DFT results

Within DFT (r2SCAN), Sb on Si's site next to interstitial O in zinc-blende SiGe in F-43m (an ordered alloy, charge -1, Cs symmetry, local vibrational mode: the 6th highest of 8, mostly of atoms other than the defect's O) is found to have a squared amplitude of the normalised mass-weighted eigenvector on a Si atom 1.75 Å from the defect O, larger of 2 such values of 0.26, a lesser of the fractional contributions to the mode kinetic energy from the 2 Si neighbours 1.75 Å away from the O of the defect of 0.26 and a squared amplitude of the normalized mass-weighted eigenvector on a Ge atom close to the defect of 0.05.